Calculated properties

DFT-HSE06 gives CuZn2AlSe4 (I-42m) a calculated min. direct gap of 2.19 eV, a volumetric mass density of 4.95 g/cm^3 and a decomposition energy (negative if stable) of 1 meV/atom.